Simulation summary

Cu<sub>4</sub>SbAs (P4mm) by PET-OMAD-S (machine-learned potential) -> elastic constant C<sub>44</sub> 23.99 GPa
SnCsI<sub>2</sub>Br perovskite (P4/mmm), ε_[100] = +1.5%, uniaxial by GGA-PBEsol -> strain energy per atom 1.246 meV atom⁻¹, uniaxial normal stress (compression negative) 0.628 GPa